r2SCAN with spin–orbit coupling gives Ni3Pt in Pnma, no. 62 a Pt orbital moment for magnetization along the c axis of 0.074 Bohr magnetons and an orbital magnetic moment of platinum with spins along the b axis of 0.068 Bohr magnetons.
r2SCAN with spin–orbit coupling gives La4As2O4S5 in P1, no. 1 an undoped Seebeck coefficient at 900 K in the density-of-states scattering model of 176 uV/K.
r2SCAN+rVV10 shifted to the HSE06 gap gives Ir2S2BrCl in Pmm2 a direct absorption edge (α = 10 μm⁻¹) of 1.58 eV and a direct optical absorption coefficient α at λ = 589 nm of 29 per μm.
r2SCAN with HSE06 band edges predicts that substitutional tungsten on the niobium site in columbite-type MgNb2O6 (remark: further charges may be stable) has a spectral width of the emission at room temperature (h⁺ capture, initial q = 0) of 0.69 eV.
r2SCAN with spin–orbit coupling gives Sc2Mn in I4/mmm, no. 139 a Mn orbital moment for magnetization along the c axis of 0.012 Bohr magnetons and an orbital magnetic moment of manganese with spins along the a axis of 0.009 Bohr magnetons.
DFT (r2SCAN) predicts that Rb3AuF8 in P63mc has an EFG V_zz (Au) of -0.76 ×10²¹ V/m² and an EFG asymmetry parameter η at the Au site of 0.00.
DFT (r2SCAN) gives Zr3NiPtAuAl3 in P-6, no. 174 an EFG V_zz (Pt) of 2.90 ×10²¹ V/m², an EFG asymmetry parameter η at the Pt site of 0.00, an EFG V_zz (Au) of -7.71 ×10²¹ V/m² and an EFG asymmetry parameter η at the Au site of 0.00.
DFT (r2SCAN) gives BiGaO4 in Cmmm, no. 65 an EFG V_zz (Bi) of 20.4 ×10²¹ V/m².
r2SCAN with spin–orbit coupling predicts that YTaFe2 in P4/mmm, no. 123 has an Y orbital moment for magnetization along the c axis of 0.003 Bohr magnetons, a Ta orbital moment for magnetization along the c axis of -0.014 Bohr magnetons, a m_orb(Y) for M ∥ [110] of 0.003 Bohr magnetons and a m_orb(Ta) for M ∥ [110] of -0.002 Bohr magnetons.
r2SCAN+rVV10 predicts that Pb2UCl8 in C2/m, no. 12 has a N_v at room temperature of 9.7e+20 per cm³, a ΔE to next VB (same spin) of 0.00 eV and an energy spacing ΔE between the α- and β-spin valence-band tops of 1.58 eV.
hybrid DFT (HSE06) gives interstitial Co in amorphous Zr2Al2O7 (mean over sites) (remark: this method failed its lab check; a learned potential made the glass; the carrier often lies away from the defect) a (4+/3+) thermodynamic transition level above the valence band edge of 0.67 eV, a (4+/3+) thermodynamic transition level below the conduction band edge of 4.60 eV, a (4+/2+) thermodynamic transition level above the valence band edge of 0.88 eV and a (4+/2+) thermodynamic transition level below the conduction band edge of 4.39 eV.
r2SCAN with HSE06 band edges gives substitutional nickel on the silver site in BaSrAg2Te2F2 in P4mm, no. 99 a no-phonon line energy for electron trapping by the defect in charge state +1 of 1.55 eV, a reorganization energy for electron capture by the q = +1 defect of 0.28 eV, an average vibrational quantum for electron capture by a centre of charge +1 of 15 meV, a photoluminescence peak energy for radiative recombination of a conduction-band electron with the defect in charge state +1 of 1.27 eV and a 300 K emission peak width (FWHM) for capture of a CBM electron by the +1 charge state of 0.29 eV.
DFT (r2SCAN) predicts that AuTi2S4 in Fd-3m, no. 227 has a spin stiffness D of 820 meV Å² and an A_exch of 2.2 pJ/m.
hybrid DFT (HSE06) predicts that substitutional indium on the tin site in Zr3Sn2Se8 in C2/m, no. 12 (remark: further charges may be stable) has a (+/−) thermodynamic transition level above the valence band edge of 0.49 eV and a (+/−) thermodynamic transition level below the conduction band edge of 0.41 eV.
r2SCAN+rVV10 gives NaOsH2Br8 in C2/m an EFG asymmetry parameter η at the Na site of 0.03, an EFG V_zz (Os) of -6.80 ×10²¹ V/m² and an EFG asymmetry parameter η at the Os site of 0.74.
r2SCAN+rVV10 predicts that rock salt-structured KCl(001) with an Y(0001) overlayer has an interfacial separation of 3.24 Å.
r2SCAN shifted to the HSE06 gap gives Ag2Be2F7 in C2/m a RI at 589 nm of 1.13.
r2SCAN with spin–orbit coupling gives La2Mn3FeSi4 in P-4m2, no. 115 a magnetocrystalline anisotropy K of 0.48 MJ/m³ and a magnetic anisotropy energy (MAE) of 0.13 meV per magnetic atom.
HSE06 with spin–orbit coupling gives hole-type charge carriers in Sr2ZnWO6 in I4/m, no. 87 a Seebeck coefficient S at T = 900 K and doping concentration 1e+18 cm⁻³ of 838 uV/K, a Seebeck coefficient S at T = 900 K and doping concentration 1e+19 cm⁻³ of 639 uV/K, a Seebeck coefficient S at T = 900 K and doping concentration 1e+20 cm⁻³ of 441 uV/K and a Seebeck coefficient S at T = 900 K and doping concentration 1e+21 cm⁻³ of 247 uV/K.
r2SCAN with HSE06 band edges gives a hydrogen interstitial in B1 CdO (in the growth environment that most promotes this defect) a formation energy at the VBM for charge state +1 of -0.71 eV and a formation energy at the VBM for charge state 0 of 0.18 eV.
r2SCAN with HSE06 band edges gives substitutional thulium on the lanthanum site in monoclinic LaBO3 (in the growth environment that most promotes this defect) (remark: further charges may be stable) a formation energy (E_F = E_g/2) of 0.72 eV.
DFT (r2SCAN) gives Ti3Au4Al in I4/mmm, no. 139 an EFG V_zz (Au) of 3.54 ×10²¹ V/m², an EFG asymmetry parameter η at the Au site of 0.58, a modulus of the gold nuclear quadrupole coupling e²Qq/h of 46.9 MHz and a position of the highest-frequency peak in the gold NQR spectrum of 24.7 MHz.
DFT (r2SCAN) gives Y2Ni2Pt5Ga in P4/mbm an EFG asymmetry parameter η at the Ni site of 0.21.
DFT (r2SCAN) gives Y4Ir2In5 in P2/m, no. 10 an EFG V_zz (Ir) of 32.3 ×10²¹ V/m², an EFG asymmetry parameter η at the Ir site of 0.21, a modulus of the iridium nuclear quadrupole coupling e²Qq/h of 637 MHz and a position of the highest-frequency peak in the iridium NQR spectrum of 321 MHz.
hybrid DFT (HSE06) gives Rh on Hf's site in amorphous HfO2 (mean over sites) (remark: this method failed its lab check; a learned potential made the glass) a (0/−) thermodynamic transition level above the valence band edge of 1.89 eV, a (0/−) thermodynamic transition level below the conduction band edge of 3.77 eV, a (−/2−) thermodynamic transition level above the valence band edge of 3.24 eV and a (−/2−) thermodynamic transition level below the conduction band edge of 2.41 eV.
HSE06 with spin–orbit coupling gives holes in Tl2SnCl6 in Fm-3m a highest power factor normalised by the relaxation time at room temperature of 14 ×10¹⁰ W/(m K² s), a highest power factor normalised by the relaxation time at 600 K of 33 ×10¹⁰ W/(m K² s) and a highest power factor normalised by the relaxation time at 900 K of 48 ×10¹⁰ W/(m K² s).
r2SCAN with spin–orbit coupling predicts that Tl2TcCl6 in Fm-3m, no. 225 has a Tc orbital moment for magnetization along the c axis of -0.019 Bohr magnetons and an orbital magnetic moment of technetium with spins along the a axis of -0.018 Bohr magnetons.
hybrid DFT (HSE06) predicts that a missing oxygen atom in α-SnO (remark: further charges may be stable) has a (2+/0) thermodynamic transition level above the valence band edge of 0.13 eV and a (2+/0) thermodynamic transition level below the conduction band edge of 0.21 eV.
r2SCAN with spin–orbit coupling gives LaCo4Ge4 in I4/m, no. 87 a magnetocrystalline anisotropy K of 0.24 MJ/m³ and a magnetic anisotropy energy (MAE) of 0.053 meV per magnetic atom.
DFT (r2SCAN) gives Zr4TiZn3 in P4/mmm, no. 123 a Néel temperature of 486 K, a molecular-field ordering temperature of 804 K, a Weiss constant θ of -649 K, a magnon energy bandwidth of 209 meV and a speed of the fastest magnons of 76 km s⁻¹.
r2SCAN with HSE06 band edges gives substitutional niobium on the titanium site in BaTi2O5 in Pnma, no. 62 (Wyckoff position 4c at (0.27, 0.25, 0.9), growth conditions giving the defect its lowest formation energy) a formation energy at the VBM for charge state +1 of -3.31 eV, a formation energy at the VBM for charge state 0 of 0.68 eV and a formation energy at the VBM for charge state -1 of 4.83 eV.
r2SCAN with spin–orbit coupling gives TiV4Si3 in I4/mcm, no. 140 a magnetocrystalline anisotropy K of 0.16 MJ/m³ and a magnetic anisotropy energy (MAE) of 0.027 meV per magnetic atom.